DFT results

Crystal, System, Functional, Calculated E_g (direct) [eV]
antimony(III) telluride (Sb2Te3), "freestanding sheet, +6% in-plane biaxial strain", PBE+D3, 0.799